First-principles data

Crystal  Space group  Theory  Remark  Mixing enthalpy with respect to Pnma NbPtSi and Pnma TaPtSi [meV per atom]
Nb₃Pt₄Si₄Ta  Pm  OFR2  doubtful: it includes the strain energy of another functional's geometry  -1.333